{"compound": "amorphous indium gallium zinc oxide with an atomic ratio of In:Ga:Zn = 1:4:1", "system": "H on metal at interstitial H (charge -1)", "method": "HSE06 on r²SCAN geometries", "remark": "such values missed their lab check, which had only other elements; a learned potential made the glass; some sites include a lasting rearrangement of the glass; most sites probably have a lower form", "mean abs(C_Q) for ²H over 32 sites [MHz]": 0.069, "minimum magnitude of the ²H quadrupolar coupling constant C_Q over 32 sites [MHz]": 0.032, "max. absolute ²H QCC (C_Q, 32 sites) [MHz]": 0.119, "1σ spread in the magnitude of C_Q(²H) across 32 sites [MHz]": 0.022, "size of the quadrupole coupling C_Q of ²H, mean over the 6 sites where it's bonded to 1 Ga [MHz]": 0.076, "size of the quadrupole coupling C_Q of ²H, mean over the 7 sites where it's bonded to 2 Ga [MHz]": 0.092}
{"compound": "the aqueous cleavage of the In-O bond of In(OH)2(H2O)-OIn(OH)2(H2O) (a cluster model of In2O3) by two HF", "system": "3 further explicit waters, etchant at 1 mol/L, its parts already together, a path on which the metal first binds the new group", "method": "ωB97M-V/SMD//B3LYP-D4", "remark": "this method missed its lab check; includes the metal's uptake of water; the metal may hold too few waters; forms with a further bridge, which can be much lower, were left out", "ΔG(separated reactants → product complex) at 25 °C [kJ mol⁻¹]": -98.0}
{"compound": "(2×2)-O/Ru(0001), 0.25 ML in hcp hollow sites", "system": "band of the skeletal bend at W bonded to five F and O (mixed with the Ru-F stretch of F bonded to Ru and W; one mode per cell) at the reacting site after the step WF6 → WF5* + F*, cell area 1.0 nm²", "method": "PBEsol", "remark": "not checked against measurements; the product may have lower forms", "IIR per cell (E ⊥ surface) [km/mol]": 0.0}
{"compound": "the gas-phase dissociation BCl2(NC4H8)⁻ → BCl(NC4H8)⁻ + Cl", "system": "ligand: pyrrolidino", "method": "ωB97M-V//ωB97X-D3(BJ)", "remark": "not checked against measurements; the ion is at best metastable; a dipole-bound anion wouldn't show in this basis", "energy change on dissociation at 0 K [eV]": 3.95}
{"compound": "Ni2Si", "space_group": "Pnma", "system": "vacancy-assisted Zn migration, substitutional on the Ni site, paired with a Ni vacancy, b < a < c setting", "method": "PBEsol on r²SCAN geometries", "remark": "not checked against measurements", "solute–vacancy binding enthalpy at 0 K (positive when the pair is bound) [eV]": 0.17}
{"compound": "hydroxylated monoclinic ZrO2(-111) surface (4.5 bridging OH/nm²)", "system": "C atom (in C12H29N3Ta; bonded to 3 H and C; one of 7 alike) of the adsorbed product of the step O-H* + Ta(NtBu)(NEt2)3 → O-Ta(NtBu)(NEt2)2* + HNEt2, coverage 0.75 × 10¹⁴ cm⁻²", "method": "r²SCAN+rVV10", "remark": "the product may have lower forms", "d(C–H) [Å]": 1.09, "d_C-C [Å]": 1.53, "height h above the top non-H atom of the adsorbate-free slab [Å]": 3.3}
{"compound": "β-Ga2O3", "space_group": "C2/m", "system": "Li on Ga's site next to Li on Ga's site, charge -1, spin 1/2, on the Ga site with 4 O at a mean 1.84 Å and the Ga site with 4 O at a mean 1.84 Å, about C2 symmetry, nucleus: Ga with 6 O at 1.92 to 2.11 Å, 4.46 Å from the atom with the most spin, mean of 2 alike", "method": "DD-PBE0 on HSE06 geometries", "CQ(⁶⁹Ga) [MHz]": 13.4, "atomic spin population (Voronoi partitioning) [electrons]": 0.000}
{"compound": "the reaction SiH3CH3* → SiH2CH3* + H* on Co/Si-terminated CoSi(100) precovered with 1.3 iPr-amd per nm²", "system": "1.56 nm² cell, iPr-amd: N,N'-diisopropylacetamidinate", "method": "harmonic transition-state theory on rev-vdW-DF2", "remark": "this method missed its lab check on clean surfaces' barriers; it may split as it lands", "log10(kf/s⁻¹) at 200 °C": 11.5, "log10(kf/s⁻¹) at 300 °C": 11.8, "log10(kf/s⁻¹) at 400 °C": 12.0}
{"compound": "zinc-blende GaP", "space_group": "F-43m", "system": "vanadium substitutional on Ga, spin state with total moment 2 μB for defect charge 0 and 3 μB for defect charge -1", "method": "HISS", "remark": "such values missed their lab check", "lattice relaxation energy in charge state 0, starting from the relaxed structure of charge state -1 [eV]": 0.22, "electron–phonon coupling strength (Huang–Rhys factor) in charge state 0, from the geometry of charge state -1": 9.5, "effective phonon energy at charge 0, 0/-1 configuration coordinate [meV]": 21, "lattice relaxation energy in charge state -1, starting from the relaxed structure of charge state 0 [eV]": 0.21, "electron–phonon coupling strength (Huang–Rhys factor) in charge state -1, from the geometry of charge state 0": 9.3, "effective phonon energy at charge -1, 0/-1 configuration coordinate [meV]": 21}
{"compound": "amorphous indium gallium zinc oxide with an atomic ratio of In:Ga:Zn = 3:1:1", "system": "Zn atom (bonded to 3 O; to 4 O without the defect; 1.99 Å from the defect) at an O vacancy with one H 3.9 Å away (charge -1; as H on metal; the missing O was bonded to 2 In and 1 Zn; the metals nearest to the vacant site are Ga at 1.1 Å, Zn at 1.8 Å, Zn at 2.0 Å, In at 3.3 Å and Zn at 3.4 Å)", "method": "HSE06 on r²SCAN geometries", "remark": "such values missed their lab check; a learned potential made the glass; it may ionize in a larger cell; metals trap two of the electrons, and in HSE06 such forms are almost never as stable as charge +1", "⁶⁷Zn quadrupolar coupling constant C_Q [MHz]": 36.8}
{"compound": "the hcp Ru(0001) / CsCl-type OsAl(110) junction", "system": "listed from the bottom up, matched at 10:5 surface cells, strained by up to 2.4%, close-packed rows parallel", "method": "RPBE", "remark": "the same calculation in r2SCAN missed its lab check; an idealized interface", "work of adhesion between lower ruthenium and upper OsAl [J/m^2]": 4.16}
{"compound": "the aqueous equilibrium [Sn(CH3N5)(OH)(H2O)2]⁺ + CH2N5⁻ ⇌ [Sn(CH2N5)(CH3N5)(OH)] + 2 H2O", "system": "ligand, in any protonation state: 5-aminotetrazolate", "method": "DLPNO-CCSD(T)/CBS//B3LYP-D4 plus ωB97M-V/SMD solvation with no outer waters", "remark": "the same calculation in ωB97M-V/SMD missed its lab check; the method's mean absolute error on like measurements is 9.5 log units", "log stability constant (log₁₀ K) at 25 °C": 6.7}
{"compound": "SiO2(101) surface (α-cristobalite) bearing 4.9 OH/nm² as single silanols", "system": "reaction O-Co(iPr-amd)* + H2S → O-Co(SH)* + HiPr-amd (co-reactant's ligand exchange; following O-H* + Co(iPr-amd)2 → O-Co(iPr-amd)* + HiPr-amd; the grafted Co is bonded to one O and one OH of the surface; iPr-amd = N,N'-diisopropylacetamidinato), 1.63 nm² surface cell", "method": "ωB97M-V//r²SCAN+rVV10", "remark": "not checked against measurements; the reference surface isn't in its lowest form; the reference surface relaxed to a lower form", "adsorption energy before reaction, E(adsorbed) − E(separated) [eV]": -0.44, "reaction energy ΔE, separated reactants → separated products [eV]": 0.42, "energy of reaction from isolated reactants to isolated products, at the best site identified [eV]": 0.40, "E(adsorbed products) − E(separated reactants), before desorption [eV]": -0.90, "E_des (product) [eV]": 1.32}
{"compound": "In diffusion along the coincidence interface of Cu(111) with Ti-terminated TiN(111)", "system": "matched at 4:3 surface cells, rotated by 30°, TiN strained by -2.4% and -2.4%", "method": "r2SCAN", "remark": "this method missed its lab check; an idealized interface", "Em of the substitutional In–Cu vacancy pair along [-101] [eV]": 0.78}
{"compound": "gaseous Y(allyl)3", "system": "name: tris(allyl)yttrium", "method": "binary-encounter-Bethe (BEB) theory on Hartree-Fock orbitals with an ωB97M-V threshold", "remark": "not checked against measurements", "50 eV total electron ionisation (EI) cross-section [Å²]": 25.7, "70 eV total electron ionisation (EI) cross-section [Å²]": 26.9, "100 eV total electron ionisation (EI) cross-section [Å²]": 25.9, "200 eV total electron ionisation (EI) cross-section [Å²]": 20.3, "500 eV total electron ionisation (EI) cross-section [Å²]": 11.8, "1000 eV total electron ionisation (EI) cross-section [Å²]": 7.11}
{"compound": "manganese ad-atom on a single freestanding sheet of 2H-phase MoS2", "method": "HSE06", "remark": "a hybrid suits the metal reservoir poorly; not checked against measurements", "formation energy in the 0 charge state from α-Mn [eV]": 1.82}
{"compound": "θ-Al2O3", "space_group": "C2/m", "system": "K(i) diffusion, path: the lowest for long-range travel along one line, charge +1", "method": "r2SCAN", "remark": "not checked against measurements", "lowest principal component of the activation elastic dipole tensor, transition state minus the orientation average of the ground state (positive if the crystal expands) [eV]": -23.2, "middle principal value of the elastic dipole difference between the transition state and the orientational average of the ground state, positive for expansion [eV]": 8.3, "largest principal value of the saddle-point elastic dipole tensor relative to the orientationally averaged ground-state dipole tensor (positive for lattice expansion) [eV]": 17.1}
{"compound": "polar orthorhombic (Pca21) HfO2 with Y on 6.25% of the cation sites and compensating vacancies on 1.56% of the O sites", "system": "film orientation (001), biaxial strain +1%, one Hf30Y2O63 SQS, switching path: uniform, via Pbcm, oxygen through the cation planes", "method": "LDA", "remark": "not checked against measurements", "switching barrier Eb [meV per formula unit]": 161.8, "energy difference between the reversed and initial states at fixed dopant positions [meV per formula unit]": 3.0, "spontaneous polarization Ps (half the switched charge along c) [μC cm⁻²]": 67.2}
{"compound": "clean bixbyite In2O3(111) surface", "system": "etch step CF3I(g) → CF3 (on 1 O) + I (on 3 In) (CF3I breaking its C-I bond), 1.78 nm² surface cell", "method": "r²SCAN+rVV10", "highest occupied level of the slab relative to the vacuum level before reaction [eV]": -6.52, "slab LUMO energy vs. vacuum before the reaction step [eV]": -5.13, "out-of-plane dipole change per cell at the transition state (relative to the surface before reaction, positive outwards) [e Å]": 0.22}
{"compound": "reaction Ir(MeCp)(chd)* → Ir(MeCp)* + chd* on Ir(211) precovered with 5.5 H per nm²", "system": "1.82 nm² cell, chd: 1,3-cyclohexadiene", "method": "r²SCAN+rVV10//rev-vdW-DF2", "remark": "the same calculation in rev-vdW-DF2 missed its lab check on clean surfaces' barriers", "transition-state level on the energy profile, with the gas-phase reactant as zero [eV]": -3.86}
{"compound": "NH2/NH-terminated β-Si3N4(0001) (6.0 NH2 nm⁻², 6.0 NH nm⁻²)", "system": "band of the C-C stretch of CH3 bonded to C (mixed with the skeletal bend at C bonded to three C and Hf; one mode per cell) at the reacting site after the step N-H* + Hf(MeCp)2Me(OMe) → N-Hf(MeCp)2(OMe)* + CH4, cell area 1.5 nm²", "method": "r²SCAN+rVV10", "remark": "the product may have lower forms", "average bond length for the stretching mode [Å]": 1.495, "Cartesian harmonic force constant k coupling the two atoms along their bond [eV/Å²]": 21.9, "fraction of the band's vibrational character from the assigned motion [%]": 40}
{"compound": "amorphous indium gallium zinc oxide with an atomic ratio of In:Ga:Zn = 2:1:2", "system": "O atom (bonded to 2 In and 1 Zn; 1.86 Å from the defect) at interstitial H (charge +1; as a hydroxyl; nearest metals In at 2.5 Å, In at 2.5 Å, In at 2.7 Å, Zn at 3.0 Å and In at 3.3 Å)", "method": "LAK on r²SCAN geometries", "remark": "such values missed their lab check; a learned potential made the glass", "¹⁷O C_Q [MHz]": 3.72}
{"compound": "ZnF2 (101)", "system": "reaction Zn(acac)* + F* + Hacac(g) → Zn(acac)2* + HF(g) at a top Zn atom (originally bonded to 5 F), 1.32 nm² surface cell", "method": "RPBE//r²SCAN+rVV10", "remark": "not checked against measurements; a state may be metastable", "ΔE_rxn for the ligand-uptake step [eV]": 1.06}
{"compound": "ZrHfO4", "space_group": "Pc", "system": "Y(Zr)–F(O) center, polar orthorhombic phase, Hf and Zr in alternate (001) planes, charge -1, spin 1/2, on the O site with 1 Hf and 2 Zr at a mean 2.11 Å, about C1 symmetry, nucleus: Hf with 7 O at 2.05 to 2.25 Å, 3.24 Å from the atom with the most spin", "method": "HSE06", "remark": "hardly checked against measurements for such a metal; this charge is never the stable one; the isotropic part lacks core polarization", "A_iso(¹⁷⁷Hf) [MHz]": -7.98, "axial part (A∥ − A_iso)/2 of the ¹⁷⁷Hf hyperfine tensor [MHz]": 2.42}